Calculated properties

Task: estimate the DFT (PBEsol) result for B at the (101̄2)[12̄10] symmetric tilt grain boundary in hcp Ru (solute coverage 1.46 atoms/nm²) (remark: the same calculation in r2SCAN missed its lab check).
Answer: minimum segregation energy over all sites, relative to the most stable bulk Ru site (negative if bound) -1.00 eV